- amorphous Si3N4 with 4.3 NH2 and 4.3 NH per nm², carrying the product of Mo(C6H6)2 → Mo(C6H6)* + C6H6, reaction Mo(C6H6)* + H2 → MoH(C6H6·H)*, 1.16 nm² cell, gas at 10 Pa: transition-state theory on rev-vdW-DF2//r2SCAN+rVV10 (remark: not checked against measurements; a lower path may exist; its edge-sharing tetrahedra may be unusually reactive; its electronic state is in doubt; one patch of a glass that a learned potential made; the precursor's own reaction is doubtful; the slab has a lower form; with estimated vibrations) log10 of the reverse rate constant in s⁻¹ (250 °C) 10.2
- bare Mo(110), reaction [C3H5O]* + MoCl5 → Cl* + [C3H5O]MoCl4* at a full inhibitor layer of acetone (bound by acetone → C3H5O* + ½ H2; 4.6 per nm²), 1.54 nm² cell, gas at 10 Pa: transition-state theory on r2SCAN+rVV10 (remark: not checked against measurements; each molecule is taken to wait as the bound ion; from a constrained structure, not a true saddle; the top may be a constrained point on the way into the layer; with estimated vibrations) log10 of the reverse rate constant in s⁻¹ (400 °C) 9.4
- amorphous HfO2 film surface with an areal OH density of 6.7/nm², reaction O-H* + Hf(NMe2)4 → O-Hf(NMe2)3* + HNMe2 (Hf(NMe2)4 = tetrakis(dimethylamido)hafnium) at a full inhibitor layer of iodoethane (bound by EtI → C2H5* + I*; 1.7 per nm²), at a gas pressure of 10 Pa, in a 1.19 nm² simulation cell: transition-state theory on r2SCAN+rVV10 (remark: not checked against measurements; one patch of a glass that a learned potential made; other bonds change too; with estimated vibrations) log10 of the reverse rate constant in s⁻¹ (250 °C) 8.6, Arrhenius activation energy of desorption of the gaseous product (250 °C) 0.93 eV, log10 of the prefactor of desorption of the gaseous product in s⁻¹ (250 °C) 19.2, log10 of the rate constant of desorption of the gaseous product in s⁻¹ (250 °C) 10.3, log10 of the reaction probability per collision (250 °C) 0.0
- amorphous Al2O3 film surface with an areal OH density of 7.2/nm², reaction O-H* + PH3 → O-PH2* + H2, at a gas pressure of 10 Pa, in a 1.11 nm² simulation cell: transition-state theory on HSE06-D3(BJ)//r2SCAN+rVV10 (remark: r2SCAN+rVV10 missed its lab check on sticking probabilities; one patch of a glass that a learned potential made; other bonds change too; the slab has a lower form) log10 of the reverse rate constant in s⁻¹ (250 °C) -9.4, log10 of the reaction probability per collision (250 °C) -21.8
- bare Cu(111), reaction Hf(NMe2)4 → C8H23HfN4* + H* (by C-H scission; Hf(NMe2)4 = tetrakis(dimethylamido)hafnium) at a full inhibitor layer of 1,3-dimethylimidazol-2-ylidene (bound by IMe → C5H7N2* + ½ H2; 3.4 per nm²), 1.48 nm² cell, gas at 10 Pa: transition-state theory on r2SCAN+rVV10 (remark: not checked against measurements; a product has no bond to the surface, and might desorb; its electronic state is in doubt; the inhibitors move aside, over an unknown barrier; with estimated vibrations) log10 of the reverse rate constant in s⁻¹ (250 °C) 6.7
- pristine C54-TiSi2(001), reaction Hf(NMe2)4 → C8H23HfN4* + H* (by C-H scission; Hf(NMe2)4 = tetrakis(dimethylamido)hafnium) at a full inhibitor layer of bis(dimethylamino)dimethylsilane (bound by SiMe2(NMe2)2 → SiC4H12N* + C2H6N*; 1.3 per nm²), at a gas pressure of 10 Pa, in a 1.57 nm² simulation cell: transition-state theory on optB88-vdW//r2SCAN+rVV10 (remark: not checked against measurements; a product has no bond to the surface, and might desorb; the slab has a lower form; with estimated vibrations) log10 of the reverse rate constant in s⁻¹ (250 °C) 10.3
- amorphous Ta2O5 with 4.7 OH per nm², reaction O-H* + HfCl4 → O-HfCl3* + HCl at a full inhibitor layer of acetic acid (bound by AcOH + OH* → C2H3O2* + H2O; 3.9 per nm²), less one molecule per cell,, 1.27 nm² cell, gas at 10 Pa: transition-state theory on rev-vdW-DF2//r2SCAN+rVV10 (remark: not checked against measurements; one patch of a glass that a learned potential made; other bonds change too; the slab has a lower form; with estimated vibrations) log10 of the reverse rate constant in s⁻¹ (250 °C) 10.1, Arrhenius activation energy of desorption of the gaseous product (250 °C) 0.35 eV, log10 of the rate constant of desorption of the gaseous product in s⁻¹ (250 °C) 12.1
- bare Ru(0001), reaction C4H9S* → C4H9* + S* at a full inhibitor layer of butanethiol (bound by BuSH → C4H9S* + ½ H2; 5.7 per nm²), 1.57 nm² cell: transition-state theory on rev-vdW-DF2//r2SCAN+rVV10 (remark: r2SCAN+rVV10 missed its lab check on layers' densities and losses; the products may lie far above their lowest places) log10 of the reverse rate constant in s⁻¹ (250 °C) 9.3
- bare (110) face of tungsten, reaction MoCl5 → MoCl4* + Cl* at a full inhibitor layer of 1-hexyne (bound by BuCCH → C6H9* + ½ H2; 5.4 per nm²), at a gas pressure of 10 Pa, in a 1.48 nm² simulation cell: transition-state theory on r2SCAN+rVV10 (remark: not checked against measurements; an unconfirmed saddle; the top may be a constrained point on the way into the layer; with estimated vibrations) log10 of the reverse rate constant in s⁻¹ (400 °C) 8.2
- bare (100) face of TiN, reaction RuO4 → RuO3* + O* at a full inhibitor layer of N,N-dimethylaniline (bound by PhNMe2 → C8H10N* + ½ H2; 2.2 per nm²), at a gas pressure of 10 Pa, in a 1.78 nm² simulation cell: transition-state theory on optB88-vdW//r2SCAN+rVV10 (remark: not checked against measurements; an unconfirmed saddle; its electronic state is in doubt; with estimated vibrations) log10 of the reverse rate constant in s⁻¹ (250 °C) 9.0, log10 of the reaction probability per collision (250 °C) 0.0
- amorphous SiO2 with 4.1 OH per nm², reaction O-H* + Si(NCO)4 → O-Si(NCO)3* + HNCO, 1.45 nm² cell, gas at 10 Pa: transition-state theory on ωB97M-V//r2SCAN+rVV10 (remark: r2SCAN+rVV10 missed its lab check on sticking probabilities; one patch of a glass that a learned potential made; the slab has a lower form) log10 of the reverse rate constant in s⁻¹ (250 °C) -0.8, log10 of the reaction probability per collision (250 °C) -10.9
- bare Co(0001), reaction [C2H3O2]* + HfCl4 → Cl* + [C2H3O2]HfCl3* at a full inhibitor layer of acetic acid (bound by AcOH → C2H3O2* + ½ H2; 6.8 per nm²), 1.47 nm² cell, gas at 10 Pa: transition-state theory on optB88-vdW//r2SCAN+rVV10 (remark: not checked against measurements; from a constrained structure, not a true saddle; the top may be a constrained point on the way into the layer; with estimated vibrations) log10 of the reverse rate constant in s⁻¹ (250 °C) 7.0, log10 of the forward rate per site in s⁻¹, ignoring the reverse reaction (250 °C) 4.1